At the GGA-PBEsol level, O on As's site in cubic BAs (F-43m) (charge -1, 2 unpaired electrons, O relaxed off the site) (remark: from a small supercell, whose images affect the defect strongly) shows an oxygen–boron separation (2 closest B atoms neighbouring O or its initial position) of 1.43 Å, an O–B bond-stretching force constant k (2 closest B among the neighbours of O and of its original site) of 16.3 eV/Å², an O–B distance (3rd to 4th nearest B among the neighbors of O and of its initial site) of 2.78 Å and a k_stretch(O–B) for the 3rd–4th closest B to O among those adjacent to it or to its initial site of 0.5 eV/Å².
According to HSE06, an O_i center in zinc blende boron monophosphide (neutral charge state) (remark: from a small supercell, whose images affect the defect strongly) has a nearest-neighbor O–B distance of 1.39 Å, a spring constant for stretching between oxygen and the closest boron atom of 28.6 eV/Å², a nearest-neighbor O–P distance of 1.53 Å, a spring constant for stretching between oxygen and the closest phosphorus atom of 39.4 eV/Å², a d(O–B) for the 2nd closest B atom of 2.37 Å and a k_stretch(O–B) for the 2nd closest B atom to O of 4.2 eV/Å².
According to r²SCAN, an O_N center in cubic boron nitride (q = +1) has a radial distance R of the 4 nearest B atoms from O of 1.65 Å and a force constant k of the O–B stretch (4 nearest B atoms) of -1.3 eV/Å².